{"compound": "interstitial H near the interface of GeO2 on Ge(001)", "system": "5.0 Å into the amorphous GeO2 from interface 1, bonded to 1 O at charge +1, bonded to 1 O at charge -1", "method": "HSE06", "remark": "one site in one model; a metastable level; the H stays a proton, with its electrons on the stack's own atoms; not converged with the cell's size; its depth differs with its charge; this method missed its lab check", "trap energy E_T − E_V for the +1/0 transition, referenced to the Ge valence band [eV]": 0.42, "(+1/0) charge transition level below the CBM of Ge [eV]": 0.25, "(+1/0) charge transition level above the VBM of amorphous GeO2 [eV]": 3.82, "trap level (+1/0) below E_C of a-GeO2 [eV]": 1.36}